intermetallic CrCo$_5$Al$_4$ (P4/mmm, No. 123) by GGA-PBEsol -> density of states within about 0.2 eV of the Fermi level 0.595 states/eV per atom, spin polarisation near the Fermi level 64.13 %, largest spin moment on one atom 1.401 μB